Computed values

Calculations on a (100)-oriented Cs₃CdCl₅ surface (#140) (terminated by CsCl₂ over CsCdCl) with r2SCAN+rVV10 yield an energy of occupied surface states above the valence band maximum of 0.10 eV and a half the trace of the surface stress tensor (tensile positive) of 0.2 N/m.

Calculations on the (101) surface of LiSr2NH2 (Pnma) (ending in SrH over H) with r2SCAN yield an energy of occupied surface states above the valence band maximum of 0.11 eV, an energy of the lowest unoccupied surface state below the CBM of 0.67 eV and a half the trace of the surface stress tensor (tensile positive) of 0.0 N/m.

Calculations on the (100) surface of NiMnO2F2 (P2/c) (ending in half a plane of F over half a plane of Ni, half a plane of F and O) with r2SCAN+U yield an energy of occupied surface states above the valence band maximum of 0.17 eV, an energy of the lowest unoccupied surface state below the CBM of 0.17 eV and a half the trace of the surface stress tensor (tensile positive) of -0.9 N/m.

With r2SCAN, we obtain for a (111)-oriented LaV₃O₉ surface (#11) (terminated by half a layer of O over half a layer of O, half a layer of O and O) an energy of occupied surface states above the valence band maximum of 0.37 eV and a half the trace of the surface stress tensor (tensile positive) of 1.3 N/m.

With r2SCAN, we obtain for a (110)-oriented Zn₃Sn₂O₇ surface (#36) (terminated by O over Zn) an energy of occupied surface states above the valence band maximum of 0.72 eV and a half the trace of the surface stress tensor (tensile positive) of 0.5 N/m.

Calculations on a (210)-oriented Ca₂BN₂F surface (#62) (terminated by N over F) with r2SCAN yield an energy of occupied surface states above the valence band maximum of 0.15 eV, an energy of the lowest unoccupied surface state below the CBM of 0.35 eV and a half the trace of the surface stress tensor (tensile positive) of 0.4 N/m.

With r2SCAN+U, we obtain for a (100)-oriented CrTiWO₆ surface (#102) (terminated by 3 O over CrTiW) an energy of occupied surface states above the valence band maximum of 0.53 eV and a half the trace of the surface stress tensor (tensile positive) of 1.3 N/m.

With r2SCAN, we obtain for a (101̄0)-oriented YCo(CN)₆ surface (#194) (terminated by 2 N over Y) an energy of occupied surface states above the valence band maximum of 0.52 eV, an energy of the lowest unoccupied surface state below the CBM of 0.90 eV and a half the trace of the surface stress tensor (tensile positive) of 0.0 N/m.

Calculations on a (100)-oriented Mg₂Sn₂As₃P surface (#5) (terminated by half a layer of As over MgSn) with r2SCAN+rVV10 yield an energy of occupied surface states above the valence band maximum of 0.27 eV, an energy of the lowest unoccupied surface state below the CBM of 0.19 eV and a half the trace of the surface stress tensor (tensile positive) of 1.0 N/m.

Calculations on the (011) surface of C24H28B2CaN16O2 (P-1) (ending in H (out of C2H2N) over CHN (out of C3H3N), half a plane of C2N2, C2H2 (out of C3H3N), H, H, C2H2, C2HN (out of C2H2N) and N) with r2SCAN+rVV10 yield an energy of occupied surface states above the valence band maximum of 0.80 eV and a half the trace of the surface stress tensor (tensile positive) of 0.3 N/m.

With r2SCAN, we obtain for a (110)-oriented CdSO₄ surface (#63) (terminated by half a layer of Cd over O) an energy of occupied surface states above the valence band maximum of 0.21 eV and a half the trace of the surface stress tensor (tensile positive) of -0.7 N/m.

Calculations on a (001)-oriented AgVOF₄ surface (#14) (terminated by F over O) with r2SCAN yield an energy of occupied surface states above the valence band maximum of 0.16 eV and a half the trace of the surface stress tensor (tensile positive) of -0.1 N/m.

Calculations on the (0001) surface of BaSrFe4O8 (P-31m) (ending in half a plane of Sr over 3 O) with r2SCAN+U yield an energy of occupied surface states above the valence band maximum of 0.10 eV and a half the trace of the surface stress tensor (tensile positive) of -0.7 N/m.

Calculations on a (001)-oriented sarcopside-type Ni₃(PO₄)₂ surface (terminated by Ni over O) with r2SCAN+U yield an energy of occupied surface states above the valence band maximum of 0.11 eV, an energy of the lowest unoccupied surface state below the CBM of 1.28 eV and a half the trace of the surface stress tensor (tensile positive) of -1.0 N/m.

Calculations on the (100) surface of C4H6HgN8 (I41/a) (ending in half a plane of N over CH) with r2SCAN+rVV10 yield an energy of occupied surface states above the valence band maximum of 2.32 eV and a half the trace of the surface stress tensor (tensile positive) of 0.1 N/m.

Calculations on the (01-12) surface of Rb2LiGaF6 (R-3m) (ending in Rb over F) with r2SCAN yield an energy of occupied surface states above the valence band maximum of 0.20 eV and a half the trace of the surface stress tensor (tensile positive) of 0.3 N/m.

Calculations on a (100)-oriented Sr₂Sn(OH)₈ surface (#14) (terminated by H (out of OH) over O, H, O (out of OH) and Sr) with r2SCAN yield an energy of occupied surface states above the valence band maximum of 0.74 eV and a half the trace of the surface stress tensor (tensile positive) of 0.2 N/m.

Calculations on a (010)-oriented γ-Ca₂GeO₄ surface (terminated by half a layer of Ca over O) with r2SCAN yield an energy of occupied surface states above the valence band maximum of 0.54 eV, an energy of the lowest unoccupied surface state below the CBM of 0.27 eV and a half the trace of the surface stress tensor (tensile positive) of 1.0 N/m.

With r2SCAN, we obtain for a (101̄0)-oriented SrBi₂O₆ surface (#162) (terminated by half a layer of SrO₂ over Bi) an energy of occupied surface states above the valence band maximum of 0.47 eV and a half the trace of the surface stress tensor (tensile positive) of 0.1 N/m.

With r2SCAN, we obtain for a (010)-oriented Tb₃GaO₆ surface (#36) (terminated by 2 O over O) (remark: 4f levels left out) an energy of occupied surface states above the valence band maximum of 0.68 eV, an energy of the lowest unoccupied surface state below the CBM of 0.61 eV and a half the trace of the surface stress tensor (tensile positive) of 1.4 N/m.

With r2SCAN+rVV10, we obtain for a (001)-oriented NaAu(CN₃S₂)₂·3H₂O surface (#2) (terminated by H over O) an energy of occupied surface states above the valence band maximum of 0.12 eV and a half the trace of the surface stress tensor (tensile positive) of 0.2 N/m.

Calculations on the (110) surface of IrF4 (Fdd2) (ending in half a plane of F over half a plane of F and F) with r2SCAN yield an energy of occupied surface states above the valence band maximum of 0.14 eV and a half the trace of the surface stress tensor (tensile positive) of 0.2 N/m.

With r2SCAN+U, we obtain for a (110)-oriented K₂PbNi(NO₂)₆ surface (#202) (terminated by O over 2 O, 2 N, O and 2 O) an energy of occupied surface states above the valence band maximum of 1.17 eV, an energy of the lowest unoccupied surface state below the CBM of 0.23 eV and a half the trace of the surface stress tensor (tensile positive) of -0.1 N/m.

With r2SCAN, we obtain for a (010)-oriented β-Al₂TiO₅ surface (#63) (terminated by 2 O over 2 Al) an energy of occupied surface states above the valence band maximum of 0.20 eV and a half the trace of the surface stress tensor (tensile positive) of 1.6 N/m.

With r2SCAN, we obtain for the (110) surface of RhVO4 (Cmcm) (ending in V over O) an energy of occupied surface states above the valence band maximum of 0.66 eV and a half the trace of the surface stress tensor (tensile positive) of 0.3 N/m.

With r2SCAN, we obtain for a (010)-oriented MgZn₂S₃ surface (#36) (terminated by MgZn₂S₃ over MgZn₂S₃) an energy of occupied surface states above the valence band maximum of 0.12 eV and a half the trace of the surface stress tensor (tensile positive) of 0.0 N/m.

With r2SCAN+rVV10, we obtain for a (210)-oriented inverse perovskite K₃AuO surface (terminated by half a layer of KAu over K₂O) an energy of occupied surface states above the valence band maximum of 0.16 eV and a half the trace of the surface stress tensor (tensile positive) of 0.2 N/m.

Calculations on a (101̄0)-oriented Al₂(HPO₃)₃ surface (#176) (terminated by H over P) with r2SCAN yield an energy of occupied surface states above the valence band maximum of 0.14 eV, an energy of the lowest unoccupied surface state below the CBM of 2.87 eV and a half the trace of the surface stress tensor (tensile positive) of -0.1 N/m.

With r2SCAN, we obtain for a (011)-oriented BaSe₂O₅ surface (#14) (terminated by half a layer of O over Se, O, O, Se, half a layer of O and O) an energy of occupied surface states above the valence band maximum of 0.41 eV, an energy of the lowest unoccupied surface state below the CBM of 0.12 eV and a half the trace of the surface stress tensor (tensile positive) of 0.1 N/m.

Calculations on a (100)-oriented C₁₁H₁₈CdO₁₀ surface (#2) (terminated by O (out of H₂O) over H (out of CH₂), H (out of HO), CO₂ (out of CHO₂), H (out of CHO₂), O (out of HO), CH (out of CH₂), 2 H (out of H₂O) and 2 C) with r2SCAN+rVV10 yield an energy of occupied surface states above the valence band maximum of 0.19 eV and a half the trace of the surface stress tensor (tensile positive) of 0.1 N/m.

Calculations on a (102)-oriented Aurivillius-phase BaBi₂Nb₂O₉ surface (terminated by NbO₃ over Bi) with r2SCAN yield an energy of occupied surface states above the valence band maximum of 0.44 eV, an energy of the lowest unoccupied surface state below the CBM of 1.16 eV and a half the trace of the surface stress tensor (tensile positive) of 0.2 N/m.

With r2SCAN, we obtain for a (100)-oriented LiH₂AsO₄ surface (#33) (terminated by H (out of LiH₂) over O, O, As, 2 O, LiH₂, LiH (out of LiH₂) and O) an energy of occupied surface states above the valence band maximum of 0.45 eV and a half the trace of the surface stress tensor (tensile positive) of 0.2 N/m.